According to HSE, the (010) surface of Cd2HgO3 (Imm2) (21.7 Å film) has a computed band-gap energy of 0.66 eV.

According to HSE12s, the (110) surface of Fe2CoPd3 (P4/mmm) (3.7 Å film) has a computed band-gap energy of 0.00 eV.

At the GGA-PBEsol level, the (010) face of Hg2ZnSeTe2 (Cm, no. 8) (6.6 Å film) shows a computed band-gap energy of 1.03 eV.

In the lab, bulk MgWO4 (wolframite, P2/c) shows a band gap of 4.06 eV (direct, optical absorption). According to PBE0@PBE, the (001) face of wolframite-type magnesium wolframate (4.9 Å film) has a computed band-gap energy of 7.03 eV.

At the r²SCAN level, the (11-20) face of nickel monotelluride (NiTe) (R3m, no. 160) (15.5 Å film) shows a computed band-gap energy of 0.00 eV.

According to MS-PBEl, the (010) face of PbCd3Se2Te2 (Amm2, no. 38) (5.0 Å film) has a computed band-gap energy of 1.01 eV.

At the HSEsol level, the (100) face of Mg2Zn2Al (P4/mbm, no. 127) (6.6 Å film) shows a computed band-gap energy of 0.00 eV.

According to HISS, RuPt2 (I4/mmm, no. 139) has a computed band-gap energy of 0.00 eV.

According to GGA-PBEsol, the (10-11) surface of CuAl4 (R-3m) (4.9 Å film) has a computed band-gap energy of 0.00 eV.

At the HSE level, BaRh2Sn (P63/mmc, no. 194) shows a computed band-gap energy of 0.00 eV.

At the HSE03 level, the (001) surface of La2Au (Pnma) (9.4 Å film) shows a computed band-gap energy of 0.00 eV.

At the HSE level, a (001)-oriented film of NbGaF6 (about 13 Å thick (on the ordered crystal's own axes), with Br for the outermost F) shows a computed band-gap energy of 3.69 eV.

At the r2SCAN+rVV10 level, the (110) face of Sc2NiGa (P4/mmm, no. 123) (4.5 Å film) shows a computed band-gap energy of 0.00 eV.

At the v2-sregTM level, the (10-10) face of Hf3Ir2CuAl3 (P-62m, no. 189) (6.2 Å film) shows a computed band-gap energy of 0.00 eV.

According to GGA-PBEsol, strontium hexafluorogermanate (SrGeF6) (Immm, no. 71) has a computed band-gap energy of 6.24 eV.

At the GGA-PBEsol level, the (110) face of MgMnAu2 (Fm-3m, no. 225) (6.8 Å film) shows a computed band-gap energy of 0.00 eV.